First-principles data

compound, space group, method, elastic stiffness constant C16 [GPa]
Ti4Ga5Sn, P4/m, r2SCAN, -3.5